Computed values

* amorphous 83Nb₂O₅–17Ta₂O₅ (mol%): r2SCAN with HSE06's shift (remark: a learned potential made the glass) calculated Tauc gap 4.15 eV
* amorphous Hf69Ti31 oxide: r2SCAN with HSE06's shift (remark: a learned potential made the glass) calculated Tauc gap 4.36 eV, refractive index at 633 nm 2.168
* amorphous 67.5HfO₂–32.5Al₂O₃ (mol%): r2SCAN with HSE06's shift (remark: a learned potential made the glass) calculated Tauc gap 5.83 eV, refractive index at 633 nm 1.935
* amorphous Sb₄₅Si₁₅Te₄₀: r2SCAN with HSE06's shift (remark: a learned potential made the glass; this method failed a lab check: Tauc gap, between like materials) calculated Tauc gap 0.580 eV
* amorphous 72.6ZrO₂–27.4Ta₂O₅ (mol%): r2SCAN with HSE06's shift (remark: a learned potential made the glass) calculated Tauc gap 4.77 eV, refractive index at 633 nm 2.163
* amorphous Zr57La32Al11 oxide: r2SCAN with HSE06's shift (remark: a learned potential made the glass) calculated Tauc gap 5.20 eV, refractive index at 633 nm 2.104
* amorphous 68GeO₂–32TiO₂ (mol%): r2SCAN with HSE06's shift (remark: a learned potential made the glass) calculated Tauc gap 4.70 eV, refractive index at 633 nm 1.830
* amorphous Si64Al36 oxide: r2SCAN with HSE06's shift (remark: a learned potential made the glass) calculated Tauc gap 6.50 eV, refractive index at 633 nm 1.515
* amorphous As27Te36Se30S7: r2SCAN with HSE06's shift (remark: a learned potential made the glass; this method failed a lab check: Tauc gap, between like materials) calculated Tauc gap 0.997 eV
* amorphous Si₃₁Se₅₀Te₁₉: r2SCAN with HSE06's shift (remark: a learned potential made the glass; this method failed a lab check: Tauc gap, between like materials) calculated Tauc gap 1.74 eV
* amorphous Hf57Al26Ba17 oxynitride with 9% N: r2SCAN with HSE06's shift (remark: a learned potential made the glass) calculated Tauc gap 4.38 eV, refractive index at 633 nm 1.954
* amorphous Si54B35Al11 oxide: r2SCAN with HSE06's shift (remark: a learned potential made the glass) calculated Tauc gap 7.61 eV, refractive index at 633 nm 1.469
* amorphous 60La₂O₃–40HfO₂ (mol%): r2SCAN with HSE06's shift (remark: a learned potential made the glass) calculated Tauc gap 5.15 eV, refractive index at 633 nm 2.079
* amorphous 28.1Sc₂O₃–28.1Ta₂O₅–35.9HfO₂–7.8ZrO₂ (mol%): r2SCAN with HSE06's shift (remark: a learned potential made the glass) calculated Tauc gap 5.05 eV, refractive index at 633 nm 2.113
* amorphous Al54Hf37La9 oxynitride with 15% N: r2SCAN with HSE06's shift (remark: a learned potential made the glass) calculated Tauc gap 4.48 eV, refractive index at 633 nm 1.990
* amorphous 50.4Al₂O₃–40.6SiO₂–9ZrO₂ (mol%): r2SCAN with HSE06's shift (remark: a learned potential made the glass) calculated Tauc gap 5.89 eV, refractive index at 633 nm 1.649
* amorphous 42.9Ta₂O₅–31.4SiO₂–25.7TiO₂ (mol%): r2SCAN with HSE06's shift (remark: a learned potential made the glass) calculated Tauc gap 4.55 eV, refractive index at 633 nm 1.986
* amorphous Hf80Lu12Ti8 oxide: r2SCAN with HSE06's shift (remark: a learned potential made the glass) calculated Tauc gap 4.20 eV, refractive index at 633 nm 2.112
* amorphous Si72Ge28 oxide: r2SCAN with HSE06's shift (remark: a learned potential made the glass) calculated Tauc gap 6.07 eV, refractive index at 633 nm 1.517
* amorphous 60.1ZrO₂–20.3Sc₂O₃–12.6Ta₂O₅–7Y₂O₃ (mol%): r2SCAN with HSE06's shift (remark: a learned potential made the glass) calculated Tauc gap 5.06 eV, refractive index at 633 nm 2.113
* amorphous 77Nb₂O₅–23TiO₂ (mol%): r2SCAN with HSE06's shift (remark: a learned potential made the glass) calculated Tauc gap 4.07 eV
* amorphous 53.8Al₂O₃–46.2SrO (mol%): r2SCAN with HSE06's shift (remark: a learned potential made the glass) calculated Tauc gap 5.30 eV, refractive index at 633 nm 1.681
* amorphous Ge₂₈Te₆₀Se₁₂: r2SCAN with HSE06's shift (remark: a learned potential made the glass; this method failed a lab check: Tauc gap, between like materials) calculated Tauc gap 0.673 eV
* amorphous Hf49Zr34Te17 oxide: r2SCAN with HSE06's shift (remark: a learned potential made the glass) calculated Tauc gap 4.27 eV, refractive index at 633 nm 2.135